According to DFT (r2SCAN), the neutral oxygen vacancy (VO) in Cd2BeO3 (Cmc2_1) has a net moment change per monovacancy (ΔM_vac) of 0.00 μ_B.
According to DFT (r2SCAN), Bi5Os2O12 (C2/m) has a total magnetic moment per atom of 0.00 Bohr magnetons per atom.
According to DFT (r2SCAN), a (31-1)-oriented surface of Ca2Mn3O8 (C2/m) has a CBM depth below vacuum (semi-local functional) of 4.16 eV and an ionization potential (semilocal DFT) of 6.26 eV.
At the DFT (r2SCAN) level, ordered PbZr0.5Ti0.5O3 (I4mm) shows a total magnetic moment per atom of 0.00 Bohr magnetons per atom.
At the r²SCAN+rVV10 level, Fe2Al2Se5 (P-3m1) (remark: the magnetic order is undecided) shows a total magnetic moment per atom of 0.00 Bohr magnetons per atom.
At the hybrid DFT (HSE06) level, Ca4N2S (I4_1/amd) shows a calculated minimum vertical gap between the valence and conduction bands of 2.12 eV.
At the DFT (r2SCAN) level, TaMnCo4 (F-43m) shows a compression modulus of 199 GPa.
At the r²SCAN+rVV10 level, AgIn2PSe2 (I-4m2) shows a compression modulus of 59 GPa.
At the r²SCANh level, Hg8Zn7NiO16 (C2/m) shows a ρ of 9.26 g/cc and a ΔE vs. competing phases of 62 meV atom⁻¹.
According to DFT (r2SCAN), Ba2Zn(PO4)2 (C2/m) has an enthalpy of formation of -2.79 eV atom⁻¹.
According to DFT (r2SCAN), SmRh4Sn6 (I-42m) has an atomic volume of 21.3 Å³/atom.
According to DFT (r2SCAN), NiBe2 (Fddd) has an atomic volume of 8.5 Å³/atom.
According to r²SCAN+rVV10, Ba3Nb2O7 (I4/mmm) has a ρ of 6.56 g/cc, a ΔE vs. competing phases of -4 meV atom⁻¹, a crystal binding energy relative to isolated atoms of 6.49 eV atom⁻¹ and a density of states at the Fermi level of 0.22 per eV per atom.
At the r²SCAN+rVV10 level, AlGeSe3 (R-3) shows a ρ of 4.82 g/cc, a ΔE vs. competing phases of 6 meV atom⁻¹ and a crystal binding energy relative to isolated atoms of 3.81 eV atom⁻¹.
At the hybrid DFT (HSE06) level, MgAl2SiN4 (Pmn21) shows a calculated bandgap of 5.69 eV.
According to DFT (r2SCAN), La4OsSi5O18 (P1) has an enthalpy of formation of -3.04 eV atom⁻¹.